Relaxed structures from a DFT study of HfH(NH2)F adsorbed on Hf/N-terminated HfN(100)

They can include metastable forms and reference structures, such as a clean host or a free molecule. Learned potentials proposed many of the starting structures, and made any amorphous part.

A slab (FH3Hf41N41), relaxed in rev-vdW-DF2 with the first 40 atoms held:
86
Lattice="10.1277 0 0 0 10.1277 0 0 0 25" pbc="T T F"
N 0.01 0 6
Hf 5.074 0 6
N 3.048 1.013 6
Hf 8.112 1.013 6
Hf 1.023 2.026 6
N 6.087 2.026 6
Hf 4.061 3.038 6
N 9.125 3.038 6
N 2.035 4.051 6
Hf 7.099 4.051 6
Hf 0.01 5.064 6
N 5.074 5.064 6
Hf 3.048 6.077 6
N 8.112 6.077 6
N 1.023 7.089 6
Hf 6.087 7.089 6
N 4.061 8.102 6
Hf 9.125 8.102 6
Hf 2.035 9.115 6
N 7.099 9.115 6
Hf 0.01 0 8.265
N 5.074 0 8.265
Hf 3.048 1.013 8.265
N 8.112 1.013 8.265
N 1.023 2.026 8.265
Hf 6.087 2.026 8.265
N 4.061 3.038 8.265
Hf 9.125 3.038 8.265
Hf 2.035 4.051 8.265
N 7.099 4.051 8.265
N 0.01 5.064 8.265
Hf 5.074 5.064 8.265
N 3.048 6.077 8.265
Hf 8.112 6.077 8.265
Hf 1.023 7.089 8.265
N 6.087 7.089 8.265
Hf 4.061 8.102 8.265
N 9.125 8.102 8.265
N 2.035 9.115 8.265
Hf 7.099 9.115 8.265
Hf 8.113 1.014 10.513
Hf 1.033 2.037 10.519
Hf 4.052 3.064 10.529
Hf 7.088 4.06 10.527
Hf 0.042 5.073 10.532
Hf 6.057 7.087 10.524
Hf 9.146 8.091 10.526
Hf 2.045 9.087 10.53
Hf 5.064 10.117 10.518
N 0.014 0.002 10.553
N 3.048 1.012 10.567
N 6.082 2.024 10.553
N 9.126 3.044 10.557
N 2.042 4.053 10.557
N 5.076 5.066 10.556
Hf 3.048 6.082 10.627
N 8.117 6.078 10.553
N 1.022 7.09 10.551
N 4.057 8.097 10.572
N 7.102 9.11 10.564
Hf 0.011 0.015 12.694
Hf 3.052 1.014 12.714
Hf 6.09 2.016 12.697
Hf 9.112 3.036 12.703
Hf 8.117 6.08 12.692
Hf 7.113 9.119 12.712
N 5.089 0.023 12.846
N 8.114 1.014 12.838
N 1.015 2.014 12.842
N 4.078 3.022 12.808
Hf 2.004 3.995 12.809
N 7.124 4.043 12.841
Hf 5.152 5.035 12.793
N 10.12 5.063 12.814
N 3.051 6.055 12.846
Hf 0.975 7.127 12.836
N 6.119 7.097 12.796
N 9.107 8.117 12.835
Hf 4.091 8.171 12.832
N 2.021 9.148 12.807
H 2.182 4.433 14.758
Hf 3.171 6.182 14.912
F 4.965 5.165 15.047
N 1.186 7.024 15.168
H 0.438 6.449 15.572
H 1.105 7.961 15.577

A slab (FH3Hf41N41), relaxed in rev-vdW-DF2 with the first 40 atoms held:
86
Lattice="10.1277 0 0 0 10.1277 0 0 0 25" pbc="T T F"
N 0.01 0 6
Hf 5.074 0 6
N 3.048 1.013 6
Hf 8.112 1.013 6
Hf 1.023 2.026 6
N 6.087 2.026 6
Hf 4.061 3.038 6
N 9.125 3.038 6
N 2.035 4.051 6
Hf 7.099 4.051 6
Hf 0.01 5.064 6
N 5.074 5.064 6
Hf 3.048 6.077 6
N 8.112 6.077 6
N 1.023 7.089 6
Hf 6.087 7.089 6
N 4.061 8.102 6
Hf 9.125 8.102 6
Hf 2.035 9.115 6
N 7.099 9.115 6
Hf 0.01 0 8.265
N 5.074 0 8.265
Hf 3.048 1.013 8.265
N 8.112 1.013 8.265
N 1.023 2.026 8.265
Hf 6.087 2.026 8.265
N 4.061 3.038 8.265
Hf 9.125 3.038 8.265
Hf 2.035 4.051 8.265
N 7.099 4.051 8.265
N 0.01 5.064 8.265
Hf 5.074 5.064 8.265
N 3.048 6.077 8.265
Hf 8.112 6.077 8.265
Hf 1.023 7.089 8.265
N 6.087 7.089 8.265
Hf 4.061 8.102 8.265
N 9.125 8.102 8.265
N 2.035 9.115 8.265
Hf 7.099 9.115 8.265
N 3.053 1.01 10.536
Hf 8.082 1.003 10.53
Hf 1.04 2.017 10.526
Hf 4.069 3.01 10.528
Hf 7.091 4.038 10.524
Hf 0.009 5.062 10.518
Hf 3.058 6.089 10.524
Hf 6.081 7.119 10.53
Hf 9.109 8.109 10.521
Hf 2.065 9.125 10.525
N 0.01 -0.001 10.555
Hf 5.073 0.001 10.617
N 6.082 2.022 10.57
N 9.126 3.029 10.555
N 2.042 4.053 10.557
N 5.074 5.065 10.563
N 8.106 6.074 10.553
N 1.021 7.097 10.556
N 4.065 8.106 10.572
N 7.097 9.119 10.558
Hf 0.015 0.002 12.695
Hf 9.14 3.043 12.703
Hf 2.034 4.057 12.704
Hf 5.074 5.065 12.71
Hf 8.117 6.064 12.698
Hf 1.011 7.081 12.701
N 5.073 0.002 12.844
Hf 3.009 1.035 12.813
N 8.139 1.024 12.813
N 1.006 2.034 12.837
Hf 6.115 2.08 12.822
N 4.056 3.071 12.799
N 0.011 5.062 12.845
N 6.096 7.067 12.816
Hf 4.029 8.053 12.819
N 9.144 8.093 12.825
N 2.007 9.094 12.795
Hf 7.143 9.091 12.846
N 7.106 4.062 12.857
N 3.043 6.065 12.857
H 3.19 0.94 14.75
Hf 5.017 0.043 15.057
N 6.961 9.17 15.093
H 6.898 8.265 15.576
H 7.659 9.735 15.593
F 4.653 0.26 16.946

A slab (FH3Hf41N41), relaxed in rev-vdW-DF2 with the first 40 atoms held:
86
Lattice="10.1277 0 0 0 10.1277 0 0 0 25" pbc="T T F"
N 0.01 0 6
Hf 5.074 0 6
N 3.048 1.013 6
Hf 8.112 1.013 6
Hf 1.023 2.026 6
N 6.087 2.026 6
Hf 4.061 3.038 6
N 9.125 3.038 6
N 2.035 4.051 6
Hf 7.099 4.051 6
Hf 0.01 5.064 6
N 5.074 5.064 6
Hf 3.048 6.077 6
N 8.112 6.077 6
N 1.023 7.089 6
Hf 6.087 7.089 6
N 4.061 8.102 6
Hf 9.125 8.102 6
Hf 2.035 9.115 6
N 7.099 9.115 6
Hf 0.01 0 8.265
N 5.074 0 8.265
Hf 3.048 1.013 8.265
N 8.112 1.013 8.265
N 1.023 2.026 8.265
Hf 6.087 2.026 8.265
N 4.061 3.038 8.265
Hf 9.125 3.038 8.265
Hf 2.035 4.051 8.265
N 7.099 4.051 8.265
N 0.01 5.064 8.265
Hf 5.074 5.064 8.265
N 3.048 6.077 8.265
Hf 8.112 6.077 8.265
Hf 1.023 7.089 8.265
N 6.087 7.089 8.265
Hf 4.061 8.102 8.265
N 9.125 8.102 8.265
N 2.035 9.115 8.265
Hf 7.099 9.115 8.265
Hf 8.129 1.004 10.527
Hf 1.027 1.998 10.526
Hf 4.055 3.027 10.523
Hf 7.1 4.048 10.518
Hf 0.02 5.078 10.524
Hf 3.041 6.108 10.531
Hf 6.07 7.096 10.522
Hf 9.156 8.111 10.529
N 0.014 10.124 10.537
Hf 5.047 10.116 10.529
N 3.043 1.009 10.574
N 6.088 2.016 10.555
N 9.132 3.042 10.557
N 2.036 4.052 10.562
N 5.068 5.063 10.554
N 8.11 6.083 10.558
N 1.026 7.093 10.563
N 4.059 8.106 10.558
Hf 2.033 9.111 10.615
N 7.1 9.114 10.554
Hf 6.101 2.029 12.703
Hf 9.123 3.044 12.704
Hf 2.036 4.051 12.709
Hf 5.077 5.05 12.699
Hf 8.1 6.069 12.703
Hf 7.105 9.116 12.696
N 5.095 0.012 12.817
Hf 10.102 0.027 12.812
N 8.095 1.021 12.837
Hf 3.072 1.068 12.805
N 1.021 2.058 12.797
N 7.1 4.049 12.844
N 3.062 6.051 12.813
Hf 0.994 7.032 12.826
N 6.105 7.081 12.826
Hf 4.101 8.079 12.847
N 9.094 8.084 12.8
N 2.033 9.118 12.845
N 4.066 3.047 12.856
N 0.003 5.048 12.857
H 0.206 10.121 14.752
N 3.944 8.228 15.097
Hf 1.908 9.025 15.054
H 4.624 8.86 15.536
H 3.959 7.348 15.63
F 1.376 8.906 16.912

A slab (FH3Hf41N41), relaxed in rev-vdW-DF2 with the first 40 atoms held:
86
Lattice="10.1277 0 0 0 10.1277 0 0 0 25" pbc="T T F"
N 0.01 0 6
Hf 5.074 0 6
N 3.048 1.013 6
Hf 8.112 1.013 6
Hf 1.023 2.026 6
N 6.087 2.026 6
Hf 4.061 3.038 6
N 9.125 3.038 6
N 2.035 4.051 6
Hf 7.099 4.051 6
Hf 0.01 5.064 6
N 5.074 5.064 6
Hf 3.048 6.077 6
N 8.112 6.077 6
N 1.023 7.089 6
Hf 6.087 7.089 6
N 4.061 8.102 6
Hf 9.125 8.102 6
Hf 2.035 9.115 6
N 7.099 9.115 6
Hf 0.01 0 8.265
N 5.074 0 8.265
Hf 3.048 1.013 8.265
N 8.112 1.013 8.265
N 1.023 2.026 8.265
Hf 6.087 2.026 8.265
N 4.061 3.038 8.265
Hf 9.125 3.038 8.265
Hf 2.035 4.051 8.265
N 7.099 4.051 8.265
N 0.01 5.064 8.265
Hf 5.074 5.064 8.265
N 3.048 6.077 8.265
Hf 8.112 6.077 8.265
Hf 1.023 7.089 8.265
N 6.087 7.089 8.265
Hf 4.061 8.102 8.265
N 9.125 8.102 8.265
N 2.035 9.115 8.265
Hf 7.099 9.115 8.265
Hf 8.119 0.99 10.522
Hf 1.022 2.019 10.516
Hf 4.062 3.045 10.524
Hf 7.111 4.07 10.519
Hf 0.006 5.094 10.527
Hf 3.042 6.084 10.523
Hf 6.115 7.097 10.524
Hf 2.022 9.109 10.517
Hf 5.092 10.125 10.519
N 3.054 1.009 10.552
N 6.094 2.033 10.555
N 9.128 3.04 10.559
N 2.028 4.055 10.561
N 5.08 5.075 10.551
N 8.114 6.072 10.555
N 1.019 7.098 10.594
N 4.069 8.106 10.565
Hf 9.127 8.098 10.609
N 7.104 9.111 10.567
N 0.007 10.12 10.579
Hf 3.067 1.026 12.7
Hf 6.085 2.036 12.698
Hf 9.131 3.039 12.698
Hf 2.048 4.05 12.712
Hf 5.067 5.061 12.694
Hf 4.069 8.11 12.709
Hf 0.053 0.042 12.789
N 5.077 0.01 12.844
N 8.107 1.057 12.795
N 7.101 4.038 12.813
N 0.022 5.037 12.807
Hf 1.069 7.09 12.835
N 6.078 7.084 12.804
N 9.11 8.102 12.807
N 2.086 9.138 12.787
Hf 7.088 9.147 12.821
N 1.037 2.038 12.852
N 4.07 3.046 12.853
N 3.065 6.083 12.859
Hf 8.118 6.057 12.852
H 7.451 8.899 14.789
N 8.126 6.278 15.105
Hf 9.266 8.149 15.069
H 7.179 6.377 15.492
H 8.595 5.538 15.637
F 0.01 8.594 16.731

A slab (FH3Hf41N41), relaxed in rev-vdW-DF2 with the first 40 atoms held:
86
Lattice="10.1277 0 0 0 10.1277 0 0 0 25" pbc="T T F"
N 0.01 0 6
Hf 5.074 0 6
N 3.048 1.013 6
Hf 8.112 1.013 6
Hf 1.023 2.026 6
N 6.087 2.026 6
Hf 4.061 3.038 6
N 9.125 3.038 6
N 2.035 4.051 6
Hf 7.099 4.051 6
Hf 0.01 5.064 6
N 5.074 5.064 6
Hf 3.048 6.077 6
N 8.112 6.077 6
N 1.023 7.089 6
Hf 6.087 7.089 6
N 4.061 8.102 6
Hf 9.125 8.102 6
Hf 2.035 9.115 6
N 7.099 9.115 6
Hf 0.01 0 8.265
N 5.074 0 8.265
Hf 3.048 1.013 8.265
N 8.112 1.013 8.265
N 1.023 2.026 8.265
Hf 6.087 2.026 8.265
N 4.061 3.038 8.265
Hf 9.125 3.038 8.265
Hf 2.035 4.051 8.265
N 7.099 4.051 8.265
N 0.01 5.064 8.265
Hf 5.074 5.064 8.265
N 3.048 6.077 8.265
Hf 8.112 6.077 8.265
Hf 1.023 7.089 8.265
N 6.087 7.089 8.265
Hf 4.061 8.102 8.265
N 9.125 8.102 8.265
N 2.035 9.115 8.265
Hf 7.099 9.115 8.265
Hf 5.08 -0.001 10.524
Hf 8.12 1.019 10.523
Hf 1.017 2.039 10.518
Hf 4.055 3.039 10.517
Hf 7.129 4.056 10.527
Hf 3.026 6.07 10.523
Hf 6.106 7.078 10.519
Hf 9.132 8.074 10.524
Hf 2.033 9.097 10.519
N 3.045 1.007 10.551
N 6.091 2.033 10.561
N 9.133 3.043 10.593
N 2.027 4.054 10.578
Hf 0.006 5.062 10.609
N 5.076 5.061 10.559
N 8.108 6.075 10.555
N 1.019 7.085 10.567
N 4.068 8.095 10.556
N 7.11 9.11 10.551
N 0.014 10.12 10.565
Hf 3.061 0.995 12.7
Hf 6.085 2.013 12.712
Hf 5.074 5.058 12.698
Hf 4.071 8.103 12.699
Hf 7.096 9.122 12.695
Hf 0.018 10.121 12.709
N 1.046 1.976 12.789
Hf 9.124 2.992 12.834
Hf 2.079 4.007 12.788
N 7.073 4.039 12.807
N 0.01 5.079 12.807
N 3.092 6.082 12.796
Hf 1.054 7.101 12.821
N 6.074 7.088 12.813
N 9.12 8.111 12.804
N 2.046 9.112 12.844
N 8.119 0.996 12.859
N 4.074 3.024 12.853
Hf 8.092 6.071 12.852
N 5.082 10.119 12.852
H 0.805 6.735 14.79
Hf 0.057 4.919 15.067
N 8.315 6.062 15.103
H 8.416 7.01 15.488
H 7.574 5.596 15.638
F 0.5 4.042 16.728
